Calculated properties

PBEsol+U run on rutile vanadium(IV) oxide, [001]–[100] shear strain: +4.5% finished: magnetic moment per atom = 0.3 μ_B/atom
r²SCAN+rVV10 run on VCl3, sheet, on the lattice of TiCl3 finished: magnetic moment per atom = 0.5 μ_B/atom
vdW-DF-C09 run on SrMnWO6 (P312) finished: magnetic moment per atom = 0.3 μ_B/atom
rVV10 run on CoRh₅ (P3̄m1), (0001) biaxial strain, ε = +0.5% finished: magnetic moment per atom = 0.3 μ_B/atom
PBEsol+SOC run on C14H22CuN4 (P-1), at 1 GPa finished: magnetic moment per atom = 0.0 μ_B/atom
DFT-LDA run on MnCaBaO₄ (Fmm2) finished: magnetic moment per atom = 0.0 μ_B/atom
r²SCAN+D3(BJ) run on TaFeTe₃ (P2₁/m), AFM stacking of FM (010) layers finished: magnetic moment per atom = 0.0 μ_B/atom
LAK run on CoRu₄V₅ (P4/mmm) finished: magnetic moment per atom = 0.6 μ_B/atom
GGA-PBEsol run on FeSrSb₂O₆ (R3) finished: magnetic moment per atom = 0.4 μ_B/atom
WC run on Pd₃Ni (Cmmm) finished: magnetic moment per atom = 0.4 μ_B/atom
r2SCAN meta-GGA run on GaFeVC (P3̄m1) finished: magnetic moment per atom = 0.4 μ_B/atom
LC-ωPBE run on TiAl₂MnO₆ (R3) (remark: not the ground state) finished: magnetic moment per atom = 0.5 μ_B/atom
MS2 run on iron monotelluride (P6₃/mmc) finished: magnetic moment per atom = 1.1 μ_B/atom
HSE06 hybrid DFT run on GaInFe₄N₂ (P6̄m2) finished: magnetic moment per atom = 1.9 μ_B/atom
GGA-PBEsol run on Mn2Co21B6 (Fm-3m), +1.5% biaxial strain in the (001) plane finished: magnetic moment per atom = 0.9 μ_B/atom
SOGGA run on Cu₃NiCo₄ (R3̄m), (101̄0) biaxial strain, ε = +1% finished: magnetic moment per atom = 0.9 μ_B/atom